Simulation summary

formula	space group	system	theory	remark	result
C2CaO6Zn	R-3, No. 148	-	GW (G₀W₀@PBE)	-	calculated E_g (direct) 7.875 eV
Mg14AlGa	Amm2	-	PBEsol	-	density 2.110 g cm⁻³; mean NN distance 3.061 Å; lattice constant a 10.10 Å; b 6.287 Å; c lattice constant 10.83 Å; average nearest-neighbor distance at the 12-coordinate Al site 3.089 Å
Bi4O3S3	P2/m, No. 10	fixed Y4O3S3 cell	HSE06	doubtful: a control may not isolate what it is meant to, or may not be quite as described	calculated E_g (direct) 1.130 eV
Cu6GaSn	Pmm2, No. 25	-1.6% equibiaxial strain in (001)	PBEsol	-	lattice constant a 4.172 Å; b 5.254 Å; c lattice constant 4.663 Å; density 9.254 g cm⁻³; mean NN distance 2.543 Å; minimum first-shell distance around Sn 2.627 Å
KLaO6Ti2	Amm2, No. 38	[100] axis strained uniaxially by +2%	PBEsol	doubtful	reciprocal of the direction-averaged inverse hole effective mass 1.157 mₑ
AsF6Na	Fm-3m, No. 225	-	PBEsol	without LO-TO splitting	highest optical phonon frequency at Γ 676 cm⁻¹
InGaAl2S6	R3	-	MACE-MPA-0+D3(BJ) (machine-learned potential)	-	atomic volume 18 Å³/atom
CuPt-ordered Ga0.5Al0.5As	-	[0001] axis strained uniaxially by -1.5%	PBE	without LO-TO splitting	highest optical phonon frequency at Γ 357 cm⁻¹